Relaxed structures from a DFT study of Y on Al's site at the threading screw (c-type) dislocation in AlN (P63mc)

They can include metastable forms and reference structures, such as a clean host or a free molecule. Learned potentials proposed many of the starting structures, and made any amorphous part.

The defect in the dipole's cell (Al335N336Y, charge +2), relaxed in r2SCAN:
672
Lattice="17.0646 -18.8737 2.4891 20.2065 18.8737 -2.4891 0 0 9.9566" pbc="T T T"
N 26.647 11.68 -1.408
N 17.382 11.671 -1.341
N 15.851 14.332 -1.334
N 20.469 11.682 -1.212
N 23.558 11.692 -1.233
N 18.936 14.38 -1.123
N 22.02 14.397 -1.061
Al 14.231 9.88 -1.027
Al 26.671 9.885 -0.855
Al 15.799 7.217 -0.826
Al 17.355 9.874 -0.771
Al 15.804 12.526 -0.839
N 20.477 17.096 -0.824
Al 25.105 7.203 -0.715
Al 20.458 9.878 -0.653
Al 23.561 9.889 -0.68
Al 25.125 12.578 -0.672
Al 17.342 4.501 -0.552
Al 18.899 7.185 -0.643
Al 22.004 7.187 -0.606
Al 18.916 12.562 -0.635
Al 22.018 12.578 -0.579
Al 20.446 4.494 -0.453
Al 23.558 4.493 -0.49
Al 17.38 15.228 -0.549
Al 20.476 15.265 -0.408
Al 18.893 1.808 -0.221
Al 21.998 1.807 -0.196
N 4.918 4.509 -0.119
Al 23.495 -0.888 0.125
Al 1.822 0.887 0.065
Al 4.909 0.884 0.076
Al 36.012 0.888 0.084
N 7.982 4.62 0.087
Al 14.107 -0.923 0.2
Al 7.946 0.927 0.241
N 9.336 2.08 0.168
N 27.976 -2.036 0.336
Al 26.513 -0.893 0.309
Al 32.925 0.922 0.34
N 31.395 1.931 0.26
N 32.896 4.581 0.254
N 9.599 7.213 0.395
Al 15.76 -3.58 0.498
Al 25.062 -3.601 0.533
Al 6.46 3.597 0.47
N 11.155 9.897 0.539
N 11.065 -4.505 0.605
N 11.16 4.51 0.581
N 29.808 -4.506 0.674
Al 11.064 1.501 0.672
Al 12.661 -3.529 0.828
Al 29.676 -1.375 0.831
N 29.76 4.531 0.772
Al 7.98 6.351 0.8
N 12.709 7.209 0.755
Al 26.592 -6.349 0.89
Al 28.089 -3.804 0.92
Al 9.45 3.776 0.875
N 28.198 7.191 0.927
N 14.258 9.9 0.875
N 12.873 1.964 1.036
Al 31.416 3.695 1.009
N 26.637 9.874 1.046
N 7.981 -4.487 1.057
N 14.28 4.556 1.095
N 15.817 7.211 1.075
N 17.366 9.892 1.129
N 15.818 12.578 1.058
Al 11.131 -6.284 1.188
N 31.481 -1.907 1.166
N 9.566 -1.732 1.22
N 26.621 4.505 1.202
Al 11.117 6.306 1.161
N 25.083 7.19 1.182
N 20.454 9.889 1.248
N 23.543 9.894 1.22
N 25.095 12.594 1.231
Al 9.574 -8.985 1.341
Al 29.743 -6.314 1.273
N 4.909 -4.478 1.343
N 28.296 1.783 1.325
N 17.344 4.473 1.348
N 18.902 7.178 1.257
N 21.997 7.179 1.295
Al 12.67 8.996 1.313
N 18.914 12.595 1.266
N 22.002 12.6 1.322
N 20.443 4.469 1.449
N 23.547 4.469 1.414
Al 29.788 6.306 1.357
N 17.369 15.286 1.352
Al 9.568 -3.614 1.51
N 6.437 -1.775 1.521
Al 28.224 8.988 1.498
Al 14.222 11.678 1.467
N 20.459 15.3 1.492
Al 8.02 -6.298 1.56
Al 31.333 -3.689 1.613
N 34.466 -1.805 1.555
N 15.765 1.748 1.582
N 25.12 1.771 1.637
Al 28.206 3.634 1.632
Al 12.702 3.683 1.556
Al 14.234 6.343 1.573
Al 15.788 9 1.618
N 3.363 -1.772 1.654
N 18.877 1.768 1.679
N 21.993 1.769 1.703
Al 26.659 6.317 1.688
Al 25.105 8.988 1.739
Al 17.354 11.668 1.74
Al 26.656 11.652 1.677
Al 15.806 14.328 1.726
Al 17.333 6.293 1.815
Al 18.898 8.98 1.8
Al 22.004 8.983 1.844
Al 23.561 11.682 1.846
Al 6.477 -3.608 1.913
Al 15.768 3.605 1.916
Al 20.444 6.288 1.923
Al 23.552 6.291 1.886
Al 20.459 11.676 1.867
N 17.29 -0.931 1.995
N 20.404 -0.923 1.989
N 23.486 -0.928 2.023
N 1.814 0.924 1.968
N 4.908 0.931 1.983
N 36.01 0.919 1.975
Al 25.108 3.608 2.014
Al 18.912 14.361 1.96
Al 22.015 14.374 2.018
Al 3.373 -3.603 2.066
N 14.084 -0.978 2.12
N 7.949 0.943 2.106
Al 18.879 3.598 2.084
Al 21.992 3.599 2.112
Al 32.886 -1.071 2.2
Al 7.893 -0.885 2.215
N 26.473 -0.895 2.163
Al 10.677 -0.714 2.202
Al 14.131 0.946 2.189
Al 20.468 17.066 2.248
N 18.875 -14.374 2.319
N 18.863 -3.612 2.264
N 21.975 -3.612 2.286
Al 4.908 -0.91 2.325
Al 36 -0.919 2.325
N 32.936 0.805 2.251
Al 17.308 0.909 2.341
Al 26.695 0.947 2.276
Y 30.38 1.386 2.273
N 15.765 -14.364 2.408
N 20.424 -6.296 2.441
N 15.745 -3.619 2.393
N 25.091 -3.612 2.44
Al 1.825 -0.91 2.354
Al 20.425 0.909 2.381
Al 23.544 0.912 2.376
N 10.978 1.004 2.437
N 6.476 3.625 2.377
N 17.32 -11.685 2.511
N 20.428 -11.678 2.478
N 18.873 -8.99 2.519
N 17.315 -6.3 2.495
N 23.54 -6.302 2.537
N 23.523 -11.644 2.597
N 15.769 -8.998 2.638
N 21.979 -8.978 2.55
N 29.465 -0.856 2.598
N 14.214 -11.658 2.707
N 25.097 -8.993 2.731
N 14.205 -6.34 2.697
N 12.632 -3.683 2.734
Al 15.729 -1.769 2.731
Al 18.849 -1.782 2.671
Al 21.939 -1.783 2.692
Al 3.368 1.784 2.661
Al 34.512 1.791 2.705
N 9.554 3.704 2.733
N 8.026 6.334 2.7
Al 20.431 -15.293 2.842
N 26.638 -6.328 2.792
N 28.167 -3.734 2.784
Al 27.905 -1.92 2.839
Al 24.978 -1.772 2.813
Al 6.442 1.788 2.765
Al 17.337 -15.289 2.86
N 12.644 -8.991 2.902
Al 20.413 -4.481 2.918
N 31.266 3.529 2.913
Al 14.252 -15.256 3.039
Al 18.883 -12.594 3.026
N 11.087 -11.672 3.038
Al 17.318 -4.48 2.971
Al 23.51 -4.488 3.004
Al 9.492 1.857 3.038
Al 4.913 4.488 2.957
Al 15.787 -12.581 3.136
Al 21.973 -12.586 3.072
Al 17.335 -9.894 3.146
Al 20.425 -9.887 3.105
Al 18.875 -7.185 3.072
Al 21.966 -7.18 3.098
N 11.083 -6.305 3.09
N 11.159 6.287 3.062
Al 23.51 -9.872 3.219
N 9.536 -8.991 3.241
Al 15.788 -7.201 3.199
N 29.777 -6.278 3.173
Al 14.236 -4.539 3.181
Al 7.979 4.528 3.219
N 12.708 8.988 3.214
Al 14.238 -9.875 3.34
Al 25.056 -7.204 3.28
Al 26.573 -4.538 3.29
Al 12.721 -1.96 3.321
Al 32.85 4.453 3.296
N 29.742 6.247 3.262
Al 12.699 -12.536 3.43
N 9.424 -3.723 3.381
N 28.196 8.97 3.398
N 14.256 11.703 3.365
Al 26.63 -9.877 3.47
Al 12.678 -7.199 3.489
N 7.958 -6.331 3.461
N 31.331 -3.603 3.515
N 12.668 3.527 3.453
N 28.116 3.642 3.54
N 14.249 6.28 3.467
Al 9.566 7.199 3.466
N 15.805 8.989 3.516
Al 28.176 -7.192 3.582
N 26.62 6.314 3.584
N 25.084 8.988 3.638
Al 11.121 9.897 3.62
N 17.361 11.695 3.636
N 26.637 11.662 3.578
N 15.801 14.428 3.614
Al 11.126 -9.885 3.65
Al 11.098 -4.514 3.671
Al 11.074 4.502 3.68
N 17.347 6.272 3.714
N 18.905 8.98 3.699
N 21.999 8.981 3.744
N 23.55 11.697 3.746
Al 29.687 -4.509 3.76
N 6.431 -3.575 3.824
N 10.962 -1.367 3.802
N 15.784 3.564 3.807
Al 29.805 4.433 3.821
N 20.446 6.272 3.823
N 23.54 6.271 3.788
Al 12.662 7.196 3.844
N 20.456 11.694 3.768
Al 9.568 -7.206 3.851
N 25.087 3.564 3.922
N 18.9 14.411 3.863
N 22.009 14.406 3.919
N 3.344 -3.572 3.966
N 18.885 3.573 3.981
N 21.987 3.57 4.011
Al 28.226 7.186 3.995
Al 14.223 9.892 3.951
N 32.853 -0.998 4.105
N 7.905 -0.864 4.064
N 14.12 0.866 4.103
Al 14.194 4.488 4.148
Al 26.666 9.87 4.128
Al 15.785 12.579 4.124
Al 7.97 -4.593 4.175
Al 9.287 -2.053 4.202
N 4.884 -0.875 4.224
N 35.971 -0.879 4.223
N 26.617 0.845 4.184
N 17.305 0.876 4.234
Al 15.774 7.193 4.151
Al 17.339 9.883 4.204
N 20.461 17.115 4.15
N 1.801 -0.877 4.253
Al 29.163 -0.445 4.312
N 20.424 0.879 4.279
N 23.526 0.869 4.276
Al 12.447 1.762 4.252
Al 26.625 4.575 4.28
Al 18.884 7.186 4.332
Al 25.092 7.213 4.262
Al 20.448 9.884 4.325
Al 23.554 9.894 4.298
Al 18.9 12.58 4.345
Al 25.122 12.579 4.307
Al 4.908 -4.503 4.423
Al 31.411 -1.999 4.429
Al 32.773 0.909 4.403
Al 17.31 4.493 4.422
Al 21.994 7.19 4.372
Al 22.011 12.585 4.401
Al 17.343 15.277 4.449
N 29.659 1.227 4.456
Al 27.956 2.043 4.486
Al 20.43 4.495 4.525
Al 23.54 4.497 4.493
N 15.795 -1.827 4.627
N 18.879 -1.813 4.57
N 21.979 -1.814 4.594
Al 34.453 -1.848 4.64
N 3.371 1.808 4.563
Al 15.701 1.802 4.6
N 34.388 1.792 4.611
Al 20.465 15.279 4.567
N 20.429 -15.261 4.743
Al 3.358 -1.808 4.739
Al 6.438 -1.807 4.659
N 25.068 -1.82 4.718
N 6.515 1.811 4.666
Al 18.855 1.806 4.747
Al 25.072 1.796 4.723
N 17.317 -15.265 4.762
N 20.431 -4.502 4.818
N 28.141 -1.824 4.837
Al 21.974 1.806 4.776
N 14.208 -15.259 4.921
N 18.877 -12.579 4.926
N 17.323 -4.511 4.87
N 23.55 -4.506 4.906
N 9.697 1.862 4.893
N 4.937 4.499 4.86
N 15.763 -12.579 5.036
N 21.987 -12.568 4.973
N 17.326 -9.9 5.046
N 20.434 -9.884 5.006
N 18.878 -7.198 4.973
N 21.99 -7.188 4.999
Al 1.815 0.883 5.049
N 23.543 -9.869 5.119
N 15.782 -7.235 5.098
N 14.259 -4.621 5.077
Al 17.334 -0.883 5.069
Al 20.419 -0.883 5.071
Al 23.501 -0.876 5.128
Al 4.936 0.882 5.067
Al 35.952 0.877 5.069
N 8.057 4.52 5.109
Al 17.347 -17.092 5.162
N 14.204 -9.896 5.239
N 25.108 -7.192 5.177
N 26.678 -4.49 5.185
N 12.905 -2.079 5.156
Al 14.297 -0.927 5.228
Al 26.581 -0.898 5.245
Al 8.13 0.923 5.17
N 32.884 4.555 5.188
N 12.647 -12.593 5.319
Al 18.876 -3.581 5.344
Al 18.883 -14.392 5.397
N 26.67 -9.876 5.369
N 12.645 -7.218 5.391
Al 21.973 -3.584 5.362
N 9.612 7.203 5.364
Al 15.782 -14.389 5.496
N 28.233 -7.179 5.48
Al 20.426 -6.28 5.52
Al 15.783 -3.598 5.46
Al 25.062 -3.588 5.528
Al 6.48 3.582 5.465
N 11.158 9.898 5.519
Al 17.336 -11.696 5.591
Al 20.429 -11.687 5.556
N 11.09 -9.914 5.552
Al 18.881 -8.987 5.597
Al 21.973 -8.977 5.632
Al 17.333 -6.29 5.57
Al 23.524 -6.284 5.621
N 11.084 -4.511 5.57
N 11.178 4.506 5.573
Al 23.515 -11.668 5.686
Al 15.793 -9.009 5.719
N 29.783 -4.439 5.661
Al 11.178 -1.5 5.654
N 12.705 7.199 5.741
Al 14.233 -11.693 5.783
Al 25.079 -8.984 5.811
N 9.537 -7.213 5.752
Al 14.263 -6.353 5.792
Al 9.581 3.53 5.796
N 29.775 4.345 5.752
Al 8.02 6.297 5.771
N 14.259 9.894 5.85
Al 26.63 -6.287 5.864
Al 12.793 -3.776 5.863
Al 28.161 -3.507 5.885
N 31.794 1.711 5.915
N 28.204 7.169 5.894
Al 12.677 -9.004 5.981
N 9.37 -1.964 6.014
N 14.265 4.487 6.03
N 15.808 7.192 6.047
N 26.652 9.886 6.027
N 15.843 12.557 6.021
Al 11.128 -11.702 6.123
N 7.966 -4.557 6.079
Al 31.525 3.694 6.083
N 17.368 9.879 6.102
Al 11.128 -6.307 6.155
N 12.676 1.733 6.196
Al 29.755 1.727 6.195
N 26.577 4.577 6.186
Al 11.114 6.286 6.151
N 18.902 7.177 6.233
N 25.072 7.217 6.161
N 20.455 9.89 6.225
N 23.544 9.905 6.198
N 18.918 12.598 6.244
N 25.109 12.602 6.206
Al 9.576 -9.001 6.319
Al 29.727 -6.265 6.251
N 4.903 -4.473 6.322
N 31.235 -1.636 6.295
N 27.909 2.01 6.316
N 17.341 4.476 6.325
Al 29.794 6.259 6.296
N 21.995 7.182 6.273
Al 12.673 8.988 6.291
N 22.01 12.604 6.3
N 17.385 15.308 6.347
N 20.442 4.47 6.426
N 23.535 4.471 6.392
Al 14.237 11.671 6.435
Al 9.544 -3.682 6.539
N 34.433 -1.742 6.533
N 15.811 1.775 6.505
Al 12.678 3.615 6.483
Al 14.228 6.298 6.525
Al 28.237 8.982 6.471
N 20.477 15.305 6.465
Al 8.013 -6.344 6.563
Al 31.276 -3.609 6.623
N 3.367 -1.765 6.64
N 6.479 -1.747 6.555
N 25.075 1.737 6.627
N 18.889 1.769 6.649
Al 15.787 8.986 6.589
N 21.99 1.763 6.68
Al 26.641 6.361 6.682
Al 25.107 9.009 6.72
Al 17.367 11.651 6.715
Al 26.683 11.681 6.653
Al 15.858 14.283 6.724
Al 28.099 3.743 6.76
Al 17.333 6.293 6.792
Al 18.901 8.976 6.777
Al 22.007 8.987 6.821
Al 20.466 11.677 6.844
Al 23.571 11.691 6.823
Al 6.48 -3.604 6.893
N 1.798 0.927 6.948
Al 15.773 3.609 6.893
Al 20.444 6.288 6.9
Al 23.551 6.296 6.864
Al 18.932 14.365 6.937
Al 3.371 -3.598 7.049
N 17.336 -0.931 6.974
N 20.437 -0.925 6.971
N 23.556 -0.933 7.023
N 4.937 0.932 6.961
N 35.897 0.949 6.982
Al 25.091 3.6 6.983
Al 22.032 14.376 6.995
N 17.301 -17.074 7.066
N 14.291 -0.941 7.093
Al 32.982 -0.784 7.127
N 8.151 0.978 7.09
N 32.569 1.109 7.15
Al 18.881 3.6 7.057
Al 21.988 3.596 7.09
N 18.879 -3.614 7.244
N 26.766 -0.979 7.162
Al 8.116 -0.944 7.163
Al 11.578 0.71 7.185
Al 14.359 0.886 7.2
Al 20.503 17.062 7.235
N 18.876 -14.38 7.297
N 21.992 -3.617 7.261
Al 1.827 -0.906 7.337
Al 4.939 -0.907 7.308
Al 36.003 -0.895 7.321
Al 17.343 0.91 7.316
Al 26.66 0.936 7.304
N 15.752 -14.383 7.395
N 20.432 -6.301 7.42
N 15.768 -3.624 7.365
N 25.109 -3.622 7.42
N 11.261 -1.005 7.421
Al 20.432 0.908 7.36
Al 23.532 0.908 7.377
N 6.493 3.619 7.36
N 17.32 -11.692 7.491
N 20.435 -11.686 7.457
N 18.877 -8.995 7.497
N 21.988 -8.988 7.53
N 17.322 -6.306 7.471
N 23.548 -6.301 7.52
Al 30.394 -0.472 7.498
N 23.547 -11.674 7.582
N 15.77 -9 7.617
Al 3.375 1.784 7.632
N 14.216 -11.664 7.679
N 25.106 -8.995 7.707
N 14.219 -6.333 7.691
N 12.69 -3.702 7.722
Al 18.879 -1.785 7.654
Al 21.978 -1.79 7.671
Al 6.508 1.77 7.698
N 9.61 3.683 7.702
N 8.038 6.34 7.662
Al 17.332 -15.295 7.836
Al 20.438 -15.295 7.82
N 26.663 -6.32 7.753
N 28.236 -3.627 7.801
Al 15.802 -1.787 7.753
Al 25.104 -1.782 7.771
Al 34.384 1.835 7.771
N 12.642 -8.997 7.88
Al 17.331 -4.487 7.946
Al 20.426 -4.484 7.897
N 29.769 1.16 7.938
N 31.334 3.761 7.947
Al 4.92 4.478 7.938
Al 14.232 -15.305 7.987
Al 18.885 -12.598 8.005
N 11.087 -11.698 8.022
Al 23.524 -4.486 7.99
Al 12.75 -1.856 8.023
Al 15.785 -12.591 8.112
Al 21.983 -12.595 8.053
Al 17.337 -9.898 8.125
Al 20.43 -9.892 8.084
Al 18.88 -7.189 8.051
Al 21.974 -7.186 8.078
N 11.088 -6.286 8.055
Al 8.006 4.538 8.147
N 11.163 6.305 8.052
Al 23.524 -9.887 8.195
N 9.542 -8.986 8.218
Al 15.797 -7.203 8.185
Al 25.073 -7.2 8.247
N 29.784 -6.274 8.152
Al 14.266 -4.527 8.208
Al 26.616 -4.524 8.224
N 29.738 6.3 8.191
N 12.713 8.992 8.19
Al 14.239 -9.877 8.316
Al 9.524 1.961 8.291
Al 32.938 4.585 8.337
N 14.272 11.676 8.337
Al 12.713 -12.548 8.385
Al 26.634 -9.886 8.445
N 9.579 -3.525 8.436
Al 28.177 -1.912 8.411
Al 31.317 2.002 8.421
N 12.822 3.725 8.353
N 14.289 6.331 8.427
Al 9.566 7.198 8.449
N 28.196 8.98 8.371
Al 12.68 -7.197 8.461
N 8.001 -6.278 8.457
N 31.453 -3.681 8.465
N 15.822 8.996 8.49
Al 11.126 -9.893 8.629
Al 28.185 -7.189 8.562
N 28.196 3.608 8.63
Al 11.146 4.514 8.639
N 26.639 6.294 8.579
N 25.094 8.986 8.617
Al 11.12 9.883 8.596
Al 11.172 -4.501 8.668
Al 29.775 -4.505 8.742
N 17.362 6.278 8.695
N 18.917 8.973 8.678
N 22.007 8.977 8.721
Al 9.586 -7.194 8.841
N 6.465 -3.563 8.783
N 11.283 1.372 8.778
N 15.817 3.577 8.803
N 20.456 6.27 8.801
N 23.549 6.268 8.764
Al 12.678 7.205 8.811
N 3.367 -3.572 8.946
N 29.932 -1.345 8.931
N 25.102 3.561 8.88
Al 29.789 4.564 8.852
N 32.99 -0.789 9.025
N 14.34 0.867 9.047
N 18.906 3.572 8.958
N 22.001 3.569 8.989
Al 28.226 7.205 8.983
Al 8.055 -4.487 9.131
N 8.13 -0.864 9.077
Al 14.277 4.594 9.147
Al 9.806 -1.759 9.23
N 1.834 -0.878 9.233
N 4.947 -0.875 9.2
N 36.026 -0.867 9.21
N 26.703 0.845 9.204
N 17.362 0.876 9.215
Al 12.959 2.057 9.181
Al 31.613 -2.019 9.294
N 20.45 0.878 9.26
N 23.562 0.877 9.274
Al 26.653 4.525 9.278
Al 4.942 -4.494 9.397
Al 28.327 1.8 9.355
N 3.361 1.813 9.53
Al 6.551 -1.801 9.573
N 18.855 -1.811 9.553
N 21.964 -1.818 9.566
Al 34.488 -1.805 9.619
N 6.446 1.827 9.594
Al 15.809 1.808 9.643
N 17.312 -15.258 9.734
N 20.433 -15.262 9.718
Al 3.401 -1.807 9.71
N 15.719 -1.811 9.654
N 25.056 -1.835 9.657
Al 25.137 1.81 9.695
N 34.416 1.828 9.672
N 17.301 -4.501 9.848
N 20.42 -4.501 9.797
N 14.184 -15.233 9.903
N 18.876 -12.578 9.904
N 23.535 -4.51 9.89
N 12.534 -1.858 9.881
N 15.763 -12.568 10.011
N 21.989 -12.576 9.952
N 17.32 -9.888 10.024
N 20.43 -9.886 9.984
N 18.869 -7.193 9.952
N 21.98 -7.191 9.976
Al 20.407 -0.885 10.047
Al 17.317 -17.082 10.13
N 23.536 -9.88 10.092
N 15.761 -7.198 10.082
N 25.085 -7.225 10.147
N 26.608 -4.607 10.115
N 14.183 -4.518 10.098
Al 17.299 -0.881 10.057
N 14.209 -9.868 10.214
N 12.669 -12.527 10.283
N 26.666 -9.881 10.347
Al 18.863 -3.579 10.321
Al 21.963 -3.584 10.342
Al 18.885 -14.393 10.375
N 12.634 -7.199 10.358
Al 15.787 -14.38 10.465
Al 20.43 -11.69 10.534
N 11.091 -9.886 10.526
N 28.225 -7.195 10.467
Al 20.419 -6.279 10.498
Al 17.338 -11.688 10.568
Al 18.879 -8.983 10.575
Al 21.97 -8.981 10.607
Al 17.325 -6.277 10.552
Al 23.517 -6.292 10.593
Al 23.518 -11.674 10.655
Al 15.789 -8.98 10.697
N 9.541 -7.197 10.737
Al 14.251 -11.653 10.765
Al 25.067 -9.003 10.787
Al 14.225 -6.293 10.762
Al 12.679 -8.979 10.958
Al 11.13 -11.665 11.092
N 17.326 -17.055 12.023
